First-principles data

| formula | symmetry | case | theory | remark | result |
|---|---|---|---|---|---|
| rhombohedral ordered GaP0.2As0.6Sb0.2 (11-20) | R3m | 8.1 Å slab | HISS | - | ionization energy 5.5 eV |
| HfZrSe2Te2 | P-3m1 | Sb substituting for Se (next to 3 Hf), 1 in 16 | MS-B86bl | - | mean density of states in a window of roughly ±0.4 eV centred on E_F 0.220 states/eV per atom |
| WTi2B2 | - | (100) thin film, ≈9-Å-thick layer with the outermost Ti substituted by Zr, indices in the ordered crystal's lattice basis | PBEsol | - | workfunction 3.4 eV |
| MgBiS2Br | - | (100) film, about 13 Å thick (on the ordered crystal's own axes), with La for the outermost Bi | r2SCAN | - | electron affinity 1.9 eV |
| tetragonal AuAgCs10O4Te2 | I4/mmm | - | r2SCAN | doubtful | direction-averaged hole mass m_h (harmonic mean) 1.933 m0 |
| NbRu3Ge2 | P4/mmm | (110) surface, 10.6 Å film | MACE-MPA-0 (machine-learned potential) | - | surface energy σ 1.6 J/m2 |
| orthorhombic Sn2Ge3C | Imm2 | - | LDA | - | elastic-constant Debye temperature T_D 333.7 K |
| rhombohedral NiBa3O4 | R-3c | Ir replacing Ni (Ir_Ni), 1 out of 4 | PBEsol | doubtful | total spin magnetic moment of the cell 5 μB |